According to HSE06, the (001) surface plane of breyite (CaSiO3) (P-1) (2 O termination above O, from the bulk band edges) has a VBM depth below vacuum of 7.31 eV.

At the r²SCAN+rVV10 with HSE06 band edges level, a chlorine-for-oxygen substitution (Cl_O) in C3H3InO6 (P6_3) (site 6c at 0.02 0.58 0.76, in equilibrium with the phases into which the crystal would decompose) shows an energy of defect formation with the Fermi level at the gap centre of 2.50 eV.